DFT results

double perovskite Ba2CoWO6; HSE06; calculated smallest direct band-gap energy E_g,dir 3.72 eV; theoretical density 7.65 g/cm^3
Cl9 Cs3 Zr2 in P6_3/mmc, #194; r2SCAN+rVV10; calculated smallest direct band-gap energy E_g,dir 0.99 eV
HgTaOF4 in C2; r2SCAN+rVV10; calculated smallest direct band-gap energy E_g,dir 3.52 eV
Be3 Fe2 O12 Zr3 in Ia-3d, #230; r2SCAN+U; calculated smallest direct band-gap energy E_g,dir 2.84 eV
Cu2 Li3 O4 in C2/m, #12; r2SCANh; calculated smallest direct band-gap energy E_g,dir 1.48 eV; theoretical density 4.10 g/cm^3
Cr1 F6 Sn1 in P-1, #2; r²SCAN; calculated smallest direct band-gap energy E_g,dir 0.45 eV
Cs2LiAlI6 in Fm-3m; r2SCAN+rVV10; calculated smallest direct band-gap energy E_g,dir 1.38 eV
Ag2 I6 Te1 in Cc, #9; HSE06; calculated smallest direct band-gap energy E_g,dir 2.03 eV